Calculated properties

Compound, Space group, Case, Method, Remark, Result
OH-terminated amorphous HfO₂ (6.7 OH/nm²), -, "reaction O-H* + Ta(NtBu)(NEt2)3 → O-Ta(NtBu)(NEt2)2* + HNEt2 (first ligand exchange), in-plane supercell area 1.19 nm²", r2SCAN+rVV10, crowded by its periodic images; one patch of a glass that a learned potential made, zero-point energy correction to the activation energy from the adsorbed state -0.08 eV; zero-point energy correction to the transition-state energy relative to the separated reactants -0.07 eV
"anatase TiO₂:V,Li (3 V and 1 Li at Ti sites, 16-formula-unit cell)", -, "stress-free P1 structure, lowest-energy arrangement identified", r2SCAN+rVV10, not checked against measurements, maximum displacement of oxygen atoms from their ideal sites 0.32 Å
α-aluminum oxide, -, "(La_Al + V_O) complex, net magnetization 1 μB (q = +3), 0 μB (q = +2)", HSE06 hybrid DFT, -, (3+/2+) CTL above the VBM 0.23 eV; (3+/2+) CTL below the CBM 7.88 eV
SiH3SiH2 adsorbed on Si-terminated tetragonal MoSi2(112) precovered with 3.6 (Cp) per nm², -, 1.65 nm² cell, optB88-vdW//rev-vdW-DF2, the same calculation in rev-vdW-DF2 missed its lab check on clean surfaces; the search may have missed a lower arrangement of the layer; the clean surface's cell may differ in width, adsorption energy penalty vs. the clean surface (positive = weaker binding) 0.97 eV
interstitial O near the interface of SiO₂ on the polar faces of 4H-SiC, -, "2.2 Å into the 4H-SiC from interface 2, the C face, (000-1), of 4H-SiC against SiO2, bonded to 3 Si at charge +2, bonded to 1 C + 2 Si at charge -2", TASK, one site in one model; shallow levels aren't counted; includes a wider rearrangement of the stack; involves a charge that breaks a bond of the interface's own; the defect moves or rebonds away from this site; its depth differs with its charge, favoured charge state with the Fermi energy at the 4H-SiC VBM 2 e; stable charge state for EF at the 4H-SiC conduction band minimum -2 e
"initially bare MgO(100), after replacing 5.7 O per nm² by 2 Br each", -, 1.41 nm² cell, r2SCAN+rVV10, "a rebuilt layer, which a real surface needn't reach", "Bader charge before modification (mean), lifted surface Mg bonded to 5 added Br 1.74 e; average Bader atomic charge after the modification, for lifted surface Mg bonded to 5 of the added Br 1.72 e; initial mean length of the Mg–O back bonds that survive modification, for surface Mg that ends up lifted and bonded to 5 added Br 2.098 Å; average length of the remaining back bonds to O on the modified surface, for lifted surface Mg binding 5 added Br 2.058 Å"
"Ge(100)-(2×1), with one F on each dimer atom", -, "etch step (*Ge)2(*GeF)GeF + H2O(g) + H2O(g) → (*Ge)2(*GeF)Ge(OH) + HF(g) + H2O(g) (H2O replacing F, with a second H2O as the proton's relay), 1.28 nm² cell", transition-state theory on HSE06-D3(BJ)//r2SCAN+rVV10 with a CCSD(T) cluster correction, r2SCAN+rVV10 missed its lab check on barriers; the products lie above the transition state, "log10 of the forward rate constant (s⁻¹) at 25 °C, starting from the adsorbed reactant 4.5; log10 of the forward rate constant (s⁻¹) at 250 °C, starting from the adsorbed reactant 7.6; log10 of the forward rate constant (s⁻¹) at 600 °C, starting from the adsorbed reactant 9.2"
the reaction IrCl(CO)3* → Ir(CO)3* + Cl* on Si-terminated IrSi(011) (axes b < a < c) precovered with 3.8 N(CH3)2 per nm², -, 1.57 nm² cell, r2SCAN+rVV10//rev-vdW-DF2, the same calculation in rev-vdW-DF2 missed its lab check on clean surfaces' barriers; it may split as it lands, reaction barrier measured from the adsorbed reactant 0.04 eV
am-Ga₂O₃, -, O atom (of those within 4 Å) whose 1s level changes most at an O vacancy (charge 0), r2SCAN with half a core hole, such values missed their lab check; a learned potential made the glass; some sites include a lasting rearrangement of the glass, "average shift in the center of gravity of the O K-edge absorption spectrum relative to the same atom without the defect (33 sites) -0.18 eV; shift in the center of gravity of the O K-edge absorption spectrum relative to the same atom in the defect-free structure, lowest value among 33 sites -0.61 eV; maximum signed shift among 33 sites of the O K-edge NEXAFS centroid from that of the same atom in the defect-free cell 0.33 eV; 1σ dispersion of the change in X-ray absorption centroid position at the oxygen K edge over 33 sites 0.23 eV; mean O K-edge center-of-mass shift with respect to the defect-free structure at the same site, 28 sites bonded to 3 Ga -0.17 eV"
α-cristobalite SiO2(101) with 4.9 single silanols per nm², -, "band of the Si-O stretch of OH bonded to Si (mixed with the bend of OH bonded to Si; motion of the slab's own bonds; the lower in wavenumber of 2 such; one mode per cell) at the reacting site before the step O-MoOCl3* + H2S → O-MoOCl2(SH)* + HCl (earlier: MoOCl4 binds at O-H and loses Cl as HCl), 1.6 nm² cell", rev-vdW-DF2, "such values missed their lab check in r2SCAN+rVV10; less sure, as it couples to atoms that were held", vibrational frequency in the harmonic approximation 850 cm^-1
nitrogen vacancy (V_N) in the vicinity of the Si₃N₄/GaN(11̄00) interface, -, "distance to interface 2 = 1.3 Å, in a-Si₃N₄, Si coordination number 3", HSE06 hybrid DFT, one site in one model, "net magnetic moment (spin only) in charge state 0 1 μB; minimum Si–Si distance across the vacancy (q = 0) 2.58 Å; largest Hirshfeld atomic magnetic moment, on Si, in charge state 0 0.30 μB"
amorphous In-Ga-Zn oxide (In:Ga:Zn = 3:2:1), -, "O atom (bonded to 2 In and 1 Ga; 3.78 Å from the defect) at an O vacancy holding two H (charge 0; as two H on metals; the missing O was bonded to 2 In, 1 Ga and 1 Zn; nearest metals Zn at 1.7 Å, Ga at 2.0 Å, In at 2.8 Å, In at 2.8 Å and In at 3.2 Å)", r2SCAN meta-GGA, such values missed their lab check; a learned potential made the glass; includes a lasting rearrangement of the glass, ¹⁷O QCC (C_Q) 3.73 MHz; asymmetry parameter η of the electric field gradient tensor 0.49
HZO (HfZrO₄), "Pc, no. 7", "(La_Hf + Y_Hf) complex, polar o-phase, (001) planes stacked Hf/Zr/Hf/Zr, q = -1, spin state S = 1/2, local symmetry ~C1", r2SCAN on HSE06 geometries, this charge is never the stable one, net unpaired spin on all hafnium atoms combined -0.01 electrons; net unpaired spin on all lanthanum atoms combined 0.04 electrons; net unpaired spin on all oxygen atoms combined 0.98 electrons; net unpaired spin on all yttrium atoms combined -0.01 electrons; net unpaired spin on all zirconium atoms combined -0.01 electrons
3C-gallium phosphide, -, "(N_P + Zn_Ga) complex, charge -1, C3v symmetry, local vibrational mode: the highest of 2, 2-fold degenerate", r2SCAN meta-GGA, -, isotopic shift in harmonic frequency on replacing the defect's ¹⁴N with ¹⁵N -16.3 cm^-1
gaseous CoCl3, -, name: cobalt trichloride, r2SCAN-D4//ωB97X-D3(BJ), "not checked against measurements; this method's vertical and adiabatic electronic energies are in an impossible order, so at least one is poor", VIE 10.67 eV
nickel monoaluminide (NiAl), "Pm3̄m, no. 221", "Cr diffusion by exchange with a vacancy, occupying the Ni lattice site, associated with a missing Ni atom", PBEsol on r2SCAN geometries, -, μ(Cr) in the lowest-energy state 2.22 μB
rutile TiO2, P42/mnm, "Pd on Ti's site, net spin 1 μB at charge -1 and 2 μB at charge -2", HISS, depends on the cell's size, ΔQ (-1/-2) 1.77 amu^½ Å; largest single-atom relaxation between charge states -1 and -2 0.15 Å
interstitial O near SiO₂-covered polar faces of Al₀.₂₅Ga₀.₇₅N, -, "0.3 Å into the amorphous SiO2 from interface 2, the N face, (000-1), of Al0.25Ga0.75N against SiO2, bonded to 1 Ga + 1 O + 1 Si at charge +2, bonded to 1 Ga + 1 Si at charge -2, Fermi level at the VBM of Al0.25Ga0.75N, against O2 molecules", HSE06 hybrid DFT, one site in one model; its depth differs with its charge; not checked against measurements, defect formation energy in charge state -1 3.64 eV
dissociation step *CH₂CNCCH → *CHCN + *CH₂C on the (110) facet of CoSi₂ terminated by both Co and Si, -, -, r2SCAN+rVV10//rev-vdW-DF2, "the same calculation in rev-vdW-DF2 missed its lab check; the barrier may be far too high, as the path may not begin at the reactant's lowest pose", reaction barrier measured from the adsorbed reactant 1.62 eV; apparent activation energy relative to the gas-phase reactant -3.04 eV
"amorphous Si₂N₂O (1.7 NH₂, 3.4 OH, 3.4 NH per nm²) with 6.8 HCl per nm² adsorbed", -, 1.18 nm² slab cell, r2SCAN+rVV10, "a rebuilt layer, which a real surface needn't reach; one patch of a glass that a learned potential made; the starting surface has a lower form", Bader charge state (average net charge) of newly added H attached to 1 N 0.48 e; average H–N distance for added H with 1 bonded N neighbours 1.036 Å
diamond cubic silicon, "Fd3̄m, no. 227", "(C_Si + S_Si) complex, net magnetization 1 μB (q = +1), 0 μB (q = 0)", HISS, this method missed its lab check, (+/0) CTL above the VBM 0.68 eV; (+/0) CTL below the CBM 0.74 eV
rhombohedral LAO, "R3̄c, no. 167", "(Sr_La + Sr_La) complex, q = 0", r2SCAN meta-GGA, -, Bader charge of one O atom 3.2 Å from the defect center -1.56 e; average net Bader charge of 3 oxygen atoms at a distance of 3.3 Å from the defect centre -1.56 e; average net Bader charge of 4 oxygen atoms at a distance of 4.2 Å from the defect centre -1.57 e; Bader charge of one O atom 4.3 Å from the defect center -1.57 e; Bader charge of one O atom 4.4 Å from the defect center -1.57 e; Bader charge of one O atom 5.5 Å from the defect center -1.56 e
m-zirconium dioxide, -, "(Mg_Zr + Ti_Zr) complex, charge -1, spin 1/2, about C1 symmetry, nucleus: Zr with 7 O at 2.06 to 2.26 Å, 2.26 Å from the atom with the most spin", PBEsol on HSE06 geometries, this charge is never the stable one; the isotropic part lacks core polarization, axial hyperfine parameter b of ⁹¹Zr (defined by A∥ = a + 2b) 0.21 MHz
reaction 1/3 Ru3(CO)12(g) + 3/2 AlH(CH3)2(g) → RuAl(s) + 1/2 Al(CH3)3(g) + 4 CO(g) + 3/2 CH4(g), -, -, ωB97M(2) with measured sublimation enthalpies and rev-vdW-DF2's formation energy of the solid, the same calculation in ωB97M-V missed its lab check, "change in enthalpy on reaction, ΔH, at 298 K -0.25 eV"